Simulation summary

crystal, symmetry, case, method, result
Ca4RuN4, P-1, -, HSE06 hybrid DFT, formation energy per atom -0.59 eV/atom
Ba2Ca2IBr7, Cm, -, HSE06+D3(BJ), computed band gap E_g 4.75 eV
trigonal La3SSb2, P-3m1, -, DFT (PBEsol), resistivity ρ at 300 K 44.3 micro-ohm cm
tetragonal FePd3Zn2, P4/mmm, cell parameters taken from Pd3FeCu2, HSEsol, computed band gap E_g 0.00 eV